DFT results

When an adatom of Se on free-standing monolayer WSe2 (2H) under 2% biaxial compression is calculated with r²SCAN+rVV10 (remark: such values missed their lab check), the (0/−) CTL above the VBM is 1.88 eV, the (0/−) CTL below the CBM is -0.11 eV and the Fermi-level position of the 0/-1 charge-state transition, with the vacuum level as zero is -3.39 eV. When W replacing Si in zinc blende SiC is calculated with DD-RSH-CAM (remark: spin-orbit coupling matters here, and is left out; less sure for a partly filled d or f shell), the (2+/+) CTL above the VBM is 1.21 eV, the (2+/+) CTL below the CBM is 1.23 eV, the (+/0) CTL above the VBM is 1.84 eV and the (+/0) CTL below the CBM is 0.61 eV. In experiments on SiC (4H, P63mc), the defect level below the conduction band is 1.45 eV (for W, deep donor (+/0), approximate optical photoionization threshold, photo-induced absorption threshold).